| Formula | Space group | Case | Theory | Result |
|---|---|---|---|---|
| BaPtZn3 | #221 | - | PBEsol | N(E) within ~0.2 eV of EF 0.492 states/eV per atom; G_Hill 25.89 GPa; Young's modulus (Voigt–Reuss–Hill average) 69.31 GPa; C11 186.4 GPa; C12 14.19 GPa; C44 7.98 GPa |
| α′-CoFe | - | +0.8% uniaxial strain along [001] | PBEsol+DMFT | long-time d-shell moment in the paramagnet (maximum over sites) 2.294 Bohr magnetons; largest instantaneous d-electron local moment 2.605 Bohr magnetons |